First-principles data

Al2O3 on the As-terminated (001) face of In0.5Ga0.5As, As on Ga's site with added H (charge +1; 8.8 Å into the In0.5Ga0.5As from the interface; nearest its centre are As at 1.0 Å, H at 1.0 Å and As at 2.5 Å) in a stack
functional: PBEsol on HSE06 geometries
remark: atoms' shifts narrowly missed their lab check; one small model of the interface; the alloy is an ordered stand-in
initial-state Ga 2p binding energy shift due to the defect, for a single atom 4.1 Å from the defect centre: 0.27 eV
initial-state Ga 2p binding energy shift due to the defect, for a single atom 4.2 Å from the defect centre: 0.25 eV
initial-state In 3d binding energy shift due to the defect, for a single atom 4.3 Å from the defect centre: 0.27 eV
initial-state In 3d binding energy shift due to the defect, for a single atom 4.4 Å from the defect centre: 0.28 eV
initial-state As 3d binding energy shift due to the defect, for a single atom 4.4 Å from the defect centre: 0.21 eV
defect-induced As 3d XPS binding energy shift in the initial-state approximation, averaged over 3 atoms located 4.5 Å from the center of the defect: 0.21 eV

wurtzite GaN with Zn on 16.7% of the cation sites and Hf on 16.7% of the cation sites, (0001) film at +2% biaxial strain, one quasi-random Ga32Zn8Hf8N48 cell, uniform polarization reversal through the layered hexagonal structure
functional: DFT-LDA
remark: not checked against measurements
ΔEsw (switching barrier): 280.3 meV per formula unit
energy of the polarization-reversed state with respect to the starting state, for a fixed dopant arrangement: -3.7 meV per formula unit
half the switched polarization along c: 115.4 μC cm⁻²

decomposition of surface-bound COH to surface-bound CO and hydrogen adatom on Pt(111)
functional: rev-vdW-DF2
O-H separation at the saddle point for the dissociating bond: 1.31 Å
abs(ν_imag) at the TS, rigid slab: 1570 cm⁻¹
net Bader charge of the adsorbate at the transition state: -0.03 e
E_ZPE(TS) − E_ZPE(IS): -0.17 eV

TiB2 in P6/mmm, #191, Cr diffusion via vacancies, on Ti's site, paired with a vacancy of Ti
functional: PBEsol on r2SCAN geometries
local magnetic moment on Cr in the most stable configuration: 0 Bohr magnetons

Al(dmap)I adsorbed on Al-terminated NiAl(100), dmap: 1-dimethylamino-2-propoxide
functional: rev-vdW-DF2
remark: some starts fell apart, so it may be short-lived
nearest-neighbour distance from adsorbate Al to surface Al: 2.46 Å
d_min(O–Al), adsorbate O to surface Al: 1.94 Å
d_min(I–Al), adsorbate I to surface Al: 3.04 Å
largest C-C bond length inside the adsorbate: 1.53 Å
Al–O bond distance in the adsorbate: 1.86 Å
C–O bond distance in the adsorbate: 1.45 Å

a regular Si-N bond near the interface of nitrided SiO2 on the polar faces of 4H-SiC, 0.3 Å into the amorphous SiO2 from interface 1, the Si face, (0001), of 4H-SiC against nitrided SiO2, total charge 0, reaction: Si-N + HF → Si-F + H-N
functional: HSE06 hybrid DFT
remark: one path at one site in one model; an end point may not be fully relaxed; more than one step, with one saddle converged; not checked against measurements
reverse energy barrier: 0.84 eV

amorphous 1:3:2 indium-gallium-zinc oxide, Zn atom (neighbours O at 1.93, 1.94, 1.97 and 2.03 Å; nearest metal Ga at 2.83 Å; 3.93 Å from the defect) at interstitial H (charge +1; as a hydroxyl; nearest metals Ga at 2.4 Å, In at 2.5 Å, In at 2.5 Å, Zn at 2.7 Å and Ga at 2.9 Å)
functional: r2SCAN meta-GGA
remark: not checked against measurements; a learned potential made the glass; without the cell's charged background, about 0.2 eV higher per unit of positive charge; with the core hole its sign may differ
Zn 1s binding energy shift in the initial-state approximation, relative to the Zn mean in the pristine film: 0.05 eV
Zn 1s BE shift (initial state only, same atom, defective minus pristine): 0.40 eV

amorphous ternary oxide containing indium and zinc in a mole ratio of 1 to 1, Zn atom (bonded to 4 O; 3.75 Å from the defect) at an O vacancy holding one H (charge -1; as H on metal; the missing O was bonded to 1 In and 2 Zn; nearest metals Zn at 1.8 Å, In at 2.4 Å, Zn at 2.4 Å, In at 3.4 Å and Zn at 3.7 Å)
functional: HSE06 on r2SCAN geometries
remark: such values missed their lab check; a learned potential made the glass; it may ionize in a larger cell; metals trap two of the electrons, and in HSE06 such forms are almost never as stable as charge +1
electric quadrupole interaction constant C_Q(⁶⁷Zn): 16.5 MHz